DFT results

| formula | system | theory | remark | result |
|---|---|---|---|---|
| α-cristobalite SiO2(101) with 4.9 single silanols per nm² | reaction O-SiPh(OMe)2* + H2O → O-Si(OH)(OMe)2* + C6H6 (co-reactant's ligand exchange; following O-H* + SiPh(OMe)3 → O-SiPh(OMe)2* + MeOH; the grafted Si is bonded to one O of the surface), 1.63 nm² cell | ωB97M-V//r²SCAN+rVV10 with a CCSD(T) cluster correction | not checked against measurements | adsorption energy before reaction (negative if bound) -0.71 eV; overall reaction energy, from separated reactants to separated products -0.81 eV; product-complex energy relative to the separated reactants (products adsorbed, not yet desorbed) -1.20 eV; ΔE_des of the gaseous product 0.39 eV |
| otherwise hydrogen-terminated Si(001) 2x1 surface | reaction SiH3CH3(g) → SiH2CH3* + H* (dissociative adsorption) at neighbouring atoms of two dimers in one row (bare Si and bare Si), 2.36 nm² surface cell | r²SCAN+rVV10 | not checked against measurements | adsorption energy before reaction (negative if bound) -0.30 eV; E_rxn (product vs. separated reactants) -2.49 eV |
| β-Si₃N₄(0001) with 6.0 × 10¹⁴ F/cm² and 6.0 × 10¹⁴ NH/cm² | etch step (*N)2(*NH)SiF + CH3F(g) → (*N)2SiF2 + *NH(CH3) (CH3F breaking the Si-N back bond (to *NH)), 1.50 nm² surface cell | rev-vdW-DF2//r²SCAN+rVV10 | not checked against measurements | reactant adsorption energy (negative if bound) -0.34 eV; energy of reaction (infinitely separated reactants to product) 2.00 eV |
| H-terminated Si₀.₅Ge₀.₅(100)-(2×1) with one H per dimer atom | etch step (*Ge)(*GeH)(*Si)Si(OH) + H2O(g) → (*Ge)(*GeH)Si(OH)2 + *SiH (H2O breaking the Si-Si back bond), target Si bound before the step to O at 1.66 Å, another Si at 2.36 Å and two Ge neighbours at 2.40 and 2.47 Å, 2.36 Å bond severed, in-plane cell area 1.22 nm² | HSE06-D3(BJ)//r²SCAN+rVV10 with a ωB97M-V cluster correction | not checked against measurements; one random arrangement of the alloy | reactant adsorption energy (negative if bound) -0.47 eV; energy of reaction (infinitely separated reactants to product) -0.54 eV |